First-principles data

| formula | space group | method | result |
|---|---|---|---|
| monoclinic Cl<sub>8</sub>H<sub>2</sub>HfTl | C2/m | r2SCAN+rVV10 | nearest neighbours (H–Cl) 1.33 Å; nearest neighbours (Hf–Cl) 2.43 Å; nearest neighbours (Tl–Cl) 2.77 Å |
| HfCu2Zn5 | Immm | r²SCAN | nearest neighbours (Cu–Zn) 2.45 Å; nearest neighbours (Hf–Cu) 2.83 Å |
| orthorhombic NaRbTe<sub>3</sub>V | Cmcm | r2SCAN+rVV10 | nearest neighbours (V–Te) 2.49 Å; nearest neighbours (Na–Te) 3.00 Å; nearest neighbours (Rb–Te) 3.75 Å |
| rhombohedral Au<sub>4</sub>Ca<sub>3</sub>In | R-3m | r²SCAN | nearest neighbours (Ca–Au) 3.00 Å; nearest neighbours (Au–In) 3.09 Å |
| monoclinic O<sub>6</sub>Pr<sub>6</sub>S<sub>7</sub>Ti<sub>2</sub> | P2<sub>1</sub>/m | r²SCAN | nearest neighbours (Ti–O) 1.79 Å; nearest neighbours (Ti–S) 2.29 Å; nearest neighbours (Pr–O) 2.34 Å; nearest neighbours (Pr–S) 2.85 Å |
| orthorhombic ScSe<sub>3</sub> | Cmcm | r2SCAN+rVV10 | nearest neighbours (Se–Se) 2.68 Å; nearest neighbours (Sc–Se) 2.80 Å |
| trigonal NbO<sub>9</sub>Sr<sub>3</sub>Ti<sub>2</sub> | P-3m1 | r2SCAN+U | nearest neighbours (Ti–O) 1.95 Å; nearest neighbours (Nb–O) 1.99 Å; nearest neighbours (Sr–O) 2.77 Å |
| orthorhombic Ag<sub>4</sub>La<sub>3</sub>Si<sub>4</sub> | Immm | r²SCAN | nearest neighbours (Si–Si) 2.43 Å; nearest neighbours (Ag–Si) 2.64 Å; nearest neighbours (La–Ag) 3.17 Å; nearest neighbours (La–Si) 3.19 Å |
| ScZr2 | Cmcm | r²SCAN | nearest neighbours (Zr–Zr) 3.17 Å; nearest neighbours (Sc–Zr) 3.19 Å |
| ordered Rb₁.₅K₀.₅ThSe₃ | C2/m | r2SCAN+rVV10 | nearest neighbours (Th–Se) 2.75 Å; nearest neighbours (K–Se) 3.23 Å; nearest neighbours (Rb–Se) 3.31 Å |
| tetragonal Ba<sub>2</sub>CuIn<sub>3</sub>Pt<sub>4</sub> | P-4m2 | r²SCAN | nearest neighbours (Pt–Cu) 2.69 Å; nearest neighbours (Pt–In) 2.69 Å; nearest neighbours (Ba–Cu) 3.55 Å |
| rhombohedral BiCl<sub>6</sub>Na<sub>2</sub>Tl | R3 | r2SCAN+rVV10 | nearest neighbours (Bi–Cl) 2.70 Å; nearest neighbours (Na–Cl) 2.73 Å; nearest neighbours (Tl–Cl) 3.10 Å |
| LiCeF₄ | #88 | r2SCAN+U | nearest neighbours (Li–F) 1.89 Å; nearest neighbours (Ce–F) 2.37 Å |
| orthorhombic BaNiSb<sub>2</sub> | Fmm2 | r2SCAN+rVV10 | nearest neighbours (Ni–Sb) 2.52 Å; nearest neighbours (Sb–Sb) 2.88 Å; nearest neighbours (Ba–Sb) 3.55 Å |
| hexagonal NdPdZn | P-62m | r²SCAN | nearest neighbours (Pd–Zn) 2.66 Å; nearest neighbours (Nd–Pd) 2.99 Å |
| Rb3CuSe2 | R-3c | r2SCAN+rVV10 | nearest neighbours (Cu–Se) 2.24 Å; nearest neighbours (Rb–Se) 3.42 Å |